Computed values

We ran EAM (force field) on Co3NiCu4 in Fmm2 and found that its K_0 is 140 GPa. We ran PET-OMAD-S (machine-learned potential) on Y3CuAl3Ge2 in P-62m and found that its K_0 is 83 GPa. When Ga₂Al₃PAs₄ in Imm2, orthorhombic is calculated with PET-MAD-S 1.6 (machine-learned potential), the K_0 is 69 GPa. We ran PET-MAD-S 1.6+D3(BJ) (machine-learned potential) on Al2Ga4SeS5 in Cm and found that its K_0 is 38 GPa. We ran PET-OMAD-S+D3(BJ) (machine-learned potential) on Cs₄MgAs₂ in R-3m, rhombohedral and found that its K_0 is 14 GPa. When V₂ZrCrN₄ in Pmmm, orthorhombic is calculated with PET-OMat-S (machine-learned potential), the K_0 is 226 GPa. When FeNi₆ in R-3, rhombohedral is calculated with EAM (force field), the K_0 is 206 GPa. When Sc₂Cu₂Zn₃ in C2/m, monoclinic is calculated with GGA-PBEsol, the K_0 is 102 GPa. When Na₂AgI₃ in C2/m, monoclinic is calculated with MACE-MPA-0 (machine-learned potential), the K_0 is 18 GPa. We ran PET-OMat-S+D3(BJ) (machine-learned potential) on CdHg₆SeTe₂S₄ in Cm, monoclinic and found that its K_0 is 46 GPa. When tetragonal H₄NBr is calculated with LDA, the K_0 is 21 GPa. In experiments on H4NBr (solid, Pm-3m), the bulk modulus is 16.7 GPa (single crystal, 280 K, from single-crystal elastic constants, cubic). We ran PET-MAD-S 1.6 (machine-learned potential) on Sr₄CuPd₃ in Pm, monoclinic and found that its K_0 is 32 GPa. When BeZn₂Se₃ in P3m1, trigonal is calculated with r²SCAN, the K_0 is 69 GPa. When NbCo₄Al₅ in P4/mmm, tetragonal is calculated with MACE-MPA-0 (machine-learned potential), the K_0 is 187 GPa. We ran GGA-PBEsol on Zn₃STe₂ in Imm2, orthorhombic and found that its K_0 is 57 GPa. When La₂ScZn in P4mm, tetragonal is calculated with GGA-PBEsol, the K_0 is 39 GPa.